[DFT (LDA)] InAlPSb (space group R3m), neutral P vacancy (next to 3 Al and 1 In), 32-atom cell, from the pure elements (remark: doubtful: it includes the strain energy of another functional's geometry): ΔEf = 2.03 eV
[SOGGA] orthorhombic SrSc₂TiO₆ (strontium scandium titanium oxide) (space group Pmn2₁), point defect V(O)⁰ (site 1 of 4), 40-atom simulation cell, with respect to the elemental phases (remark: doubtful: it includes the strain energy of another functional's geometry): ΔEf = 5.46 eV
[r²SCAN+D3(BJ)] triclinic InAl₅As₆ (indium aluminum arsenide) (space group P1), point defect V(Al)⁰ (site 3 of 3), 36-atom simulation cell, with respect to the elemental phases (remark: doubtful: it includes the strain energy of another functional's geometry): ΔEf = 4.72 eV
[DFT (LDA)] tetragonal intermetallic La₃Sn₄Bi (space group I4/mcm), point defect V(Bi)⁰, 32-atom simulation cell, with respect to the elemental phases (remark: doubtful: it includes the strain energy of another functional's geometry): ΔEf = 2.00 eV
[DFT-r2SCAN] monoclinic intermetallic Mg₂Au₃Ag₄ (space group C2/m), point defect V(Ag)⁰ (next to 4 Ag, 4 Au and 4 Mg), 36-atom simulation cell, with respect to the elemental phases: ΔEf = 0.80 eV
[DFT-PBEsol] trigonal HfZrTi₄N₆ (hafnium zirconium titanium nitride) (space group P3m1), point defect V(Ti)⁰ (site 3 of 4), 48-atom simulation cell, with respect to the elemental phases: ΔEf = 3.70 eV
[PET-OMAD-S (machine-learned potential)] tetragonal In₅AlSb₆ (indium aluminum antimonide) (space group P4̄m2), point defect V(Sb)⁰ (site 3 of 3), 24-atom simulation cell, with respect to the elemental phases: ΔEf = 2.20 eV
[r²SCAN+SOC] orthorhombic intermetallic V₁₃Pd₃ (space group Amm2), point defect Vac(V)⁰ (site 1 of 7), 32-atom simulation cell, V-rich chemical potentials (remark: doubtful: it includes the strain energy of another functional's geometry): ΔEf = 2.79 eV
[LAK] cubic ZrSc₃N₄ (zirconium scandium nitride) (space group Pm3̄m), point defect V(Zr)⁰, 32-atom simulation cell, with respect to the elemental phases: ΔEf = 4.44 eV
[DFT-PBEsol] hexagonal CaYNi₂As₂ (calcium yttrium nickel arsenide) (space group P6₃/mmc), point defect Y(Ca)⁰, 36-atom simulation cell, with respect to the elemental phases: ΔEf = -0.73 eV
[DFT-PBEsol] monoclinic CdMgSeTe (space group Cc), point defect Xeᵢ⁰, 32-atom simulation cell, with respect to the elemental phases: ΔEf = 2.80 eV
[DFT-r2SCAN] tetragonal Al₃P₂As (space group P4̄m2), point defect V(Al)⁰ (site 4 of 4), 48-atom simulation cell, with respect to the elemental phases: ΔEf = 4.45 eV
[MACE-MPA-0 (machine-learned potential)] trigonal WTaSSe₃ (space group P3m1), point defect V(W)⁰ (next to 6 Se), 36-atom simulation cell, with respect to the elemental phases (remark: doubtful: it includes the strain energy of another functional's geometry): ΔEf = 3.04 eV
[DFT-HSE06] trigonal CaAuAs (calcium gold arsenide) (space group P31m), point defect V(As)⁰ (next to 3 Au and 6 Ca), 27-atom simulation cell, with respect to the elemental phases (remark: doubtful: it includes the strain energy of another functional's geometry): ΔEf = 2.81 eV
[DFT-HSE06] trigonal intermetallic Ca₂MgCu₂ (space group P3̄m1), point defect Nᵢ⁰, 30-atom simulation cell, with respect to the elemental phases (remark: doubtful: it includes the strain energy of another functional's geometry): ΔEf = -1.30 eV
[DFT-r2SCAN] tetragonal intermetallic MgAgZn₂ (space group I4̄m2), point defect V(Zn)⁰ (site 1 of 2), 32-atom simulation cell, with respect to the elemental phases: ΔEf = 0.80 eV
[DFT-PBEsol] monoclinic BaNb₂O₆ (barium niobium oxide) (space group C2/m), point defect V(Nb)⁰, 27-atom simulation cell, with respect to the elemental phases (remark: doubtful: the cell isn't fully relaxed): ΔEf = 12.73 eV
[MACE-MPA-0 (machine-learned potential)] tetragonal Ba₂GaAl₄Si₃ (barium gallium aluminum silicide) (space group P4̄m2), point defect Ga(Al)⁰ (site 2 of 3), 30-atom simulation cell, with respect to the elemental phases: ΔEf = -0.08 eV
[DFT-PBEsol] MgCd2Zn3Te6 (space group Pm), neutral Te vacancy (site 2 of 6), 24-atom cell, from the pure elements: ΔEf = 2.95 eV
[DFT (LDA)] monoclinic Mo₃WS₃Te₅ (space group Pm), point defect V(S)⁰ (site 2 of 3), 24-atom simulation cell, with respect to the elemental phases (remark: doubtful: it includes the strain energy of another functional's geometry): ΔEf = 3.74 eV
[DFT-r2SCAN] trigonal Al₅GaN₄P₂ (space group P3m1), point defect Gaᵢ⁰, 36-atom simulation cell, with respect to the elemental phases: ΔEf = 4.27 eV
[vdW-DF-C09] HfPt4S4Se6 (space group C2/m), neutral S vacancy (next to 2 Hf and 1 Pt), 30-atom cell, from the pure elements (remark: doubtful: it includes the strain energy of another functional's geometry): ΔEf = 2.60 eV
[SevenNet-0 (machine-learned potential)] tetragonal intermetallic NbFeNiGa (space group I4̄m2), point defect Fe(Nb)⁰, 32-atom simulation cell, with respect to the elemental phases (remark: doubtful: it relaxed to a cell whose proportions differ from the given one's by over 8%): ΔEf = 0.96 eV
[DFT-HSE06] Mg2Au9 (space group P-1), neutral Au vacancy (site 1 of 5), 33-atom cell, Mg-rich (remark: doubtful: it includes the strain energy of another functional's geometry): ΔEf = 0.43 eV